Calculations on CuO2F (No. 20) with r²SCAN+rVV10 yield a real relative permittivity (n² − k²) at 633 nm of -2.8 and an ε2 at 633 nm of 15.
Calculations on Mn3KCs2Cl9 (No. 160) with r²SCAN+U+rVV10 yield an E_hull of 14 meV per atom and a calculated density of 3.27 g/cm³.